Within GAM, wurtzite gallium nitride (P6_3mc) (+2% (10-10) biaxial strain) is found to have an ε(0) of 12.2. Measurements on unstrained GaN (hexagonal, P63mc) find a static permittivity of 9 (298 K). Al2Te5 (Cmc2_1) (-1% (001) biaxial strain) was studied in HSE06+D3, where its distance from Te to its farthest first-shell neighbor equals 2.996 Å and its lattice strain perpendicular to the (001) planes equals 0.425 %. Ca2PdNiZn (Imm2) was studied in r2SCAN+rVV10, where its E_form equals -0.43 eV atom⁻¹. LiGaSeS (I2_12_12_1) was studied in PBEsol, where its effective mass of electrons equals 0.28 m_0.